Calculations on Pd3Se2 (R32) (under 5 GPa) with DFT-HSE06 yield a cell volume per atom of 17.9 Å3/atom.
Calculations on Ca3CoC4 (C2/m) with PET-OMat-S (machine-learned potential) (remark: doubtful: it relaxed to a cell whose proportions differ from the given one's by over 8%) yield a cell volume per atom of 15.5 Å3/atom.
Calculations on RbK2CuSe2 (I4/mmm) with PBEsol+D3 yield an enthalpy of formation of -0.82 eV per atom.
Calculations on HfNi2P2 (P-3m1) with mBEEF yield an enthalpy of formation of -0.84 eV per atom.
Calculations on PbTi2SnO6 (Amm2) (+3.6% biaxial strain in the (001) plane) with DFT (LDA) yield a cell volume per atom of 12.3 Å3/atom.
With DFT-PBEsol, we obtain for BaCaSb (P4/nmm) a unit cell dimension a of 4.929 Å, a c lattice constant of 8.796 Å, a density of 4.650 g/cm3 and a mean NN distance of 3.324 Å.
With DFT-HSE06, we obtain for RhCu5 (Cmmm) (+1.8% shear strain between [100] and [001]) a density of states N(E) averaged over approximately EF ± 0.2 eV of 0.271 states/eV per atom, an elastic strain energy of 0.756 meV atom⁻¹ and a shear component of the stress tensor of 1.125 GPa.
With rVV10, we obtain for Hf2Br5Cl (Amm2) a density of states N(E) averaged over approximately EF ± 0.4 eV of 0.553 states/eV per atom, a shear modulus (VRH average) of 11.40 GPa, an E_VRH of 28.57 GPa, a largest normal-mode wavenumber at the simulation cell's Brillouin-zone center of 277.4 cm-1 and a Voigt-Reuss-Hill Poisson ratio ν_VRH of 0.254.
Calculations on HfZrMo2 (P4/mmm) with DFT-PBEsol yield a lowest optical-branch frequency at the BZ center (negative for an imaginary mode) of 96.23 cm-1.
With DFT-r2SCAN, we obtain for CV2 (P-3m1) (ε_[11-20] = -1.2%, uniaxial) (remark: without LO-TO splitting) an ω_max(Γ) of 699 cm-1.
With PBE0, we obtain for LiCaCoH6 (F-43m) a calculated bandgap energy of 5.23 eV.
Calculations on AuP (Imma) with DFT-PBEsol (remark: without LO-TO splitting) yield an ω_max(Γ) of 505 cm-1.
With DFT-r2SCAN, we obtain for Mg2SiGeP4 (I-4) a direction-averaged hole mass mh (harmonic mean) of 0.359 mₑ.
With rVV10, we obtain for ZrPbS3Se (Cmc21) a bulk modulus B0 of 25 GPa.
With DFT-HSE06, we obtain for GeSi3C6 (Cm) a density of states N(E) averaged over approximately EF ± 0.2 eV of 0.107 states/eV per atom.
With DFT-PBEsol, we obtain for AlB2-type ScZn2 a bulk modulus B0 of 87 GPa.